Calculated properties

Crystal	Symmetry	Case	Functional	Remark	Result
Al$_2$PZr$_6$	P31m, trigonal	neutral antisite Zr on the Al sublattice, 54-atom supercell, elemental reference states	LDA	doubtful: it includes the strain energy of another functional's geometry	ΔE$_f$ 1.28 eV
NaMn3O6	C2/m	(100) surface, 9.4 Å film	SCAN+rVV10	doubtful: it includes the strain energy of another functional's geometry	specific surface energy 1.25 J/m²
BeGeN2	Pna21	(010) surface, 5.9 Å film	vdW-DF2	doubtful: it includes the strain energy of another functional's geometry	specific surface energy 1.82 J/m²
LaPd$_6$Si$_4$	P-6m2, hexagonal	Ge-on-Si substitution (9-fold site), substitution level 1/12	HSE06	-	near-Fermi-level density of states (DOS, window half-width ≈ 0.4 eV) 0.359 states/eV per atom
(110) Pb$_3$Se$_3$SnTe surface	P4mm, tetragonal	film thickness 15.7 Å	HSE06	-	calculated bandgap 0.48 eV
NbAu2	P6/mmm	-	HISS	-	near-Fermi-level density of states (DOS, window half-width ≈ 0.4 eV) 0.236 states/eV per atom
LaRh$_2$Ti$_2$	I4/mmm, tetragonal	Ba-on-La substitution, substitution level 1/5	PBEsol	-	substitution energy 1.19 eV
Al$_5$AsPSb$_3$	Cm, monoclinic	-	SCAN	-	m$_e$* 0.37 m₀
Mg2HfGa5	C2/m	Si substituting for Ga (next to 8 Ga and 4 Hf), 1 in 20	HSE06	doubtful	near-Fermi-level density of states (DOS, window half-width ≈ 0.4 eV) 0.303 states/eV per atom
(100) AlCoCu$_5$ surface	I4mm, tetragonal	film thickness 5.2 Å	HSE06	doubtful: the cells may differ in a second way, such as a distortion that only some of them made, so their differences needn't come from the stated change	magnetic moment per atom 0.28 Bohr magnetons per atom
Nb$_8$Ru	-	(101) film, approx. thickness: 9 Å, orientation: {310} (parent cubic basis)	r²SCAN	-	work function Φ 3.65 eV
(11-20) NiRhRu$_4$ surface	P3m1, trigonal	film thickness 8.0 Å	HISS	doubtful: it includes the strain energy of another functional's geometry	specific surface energy 3.32 J/m²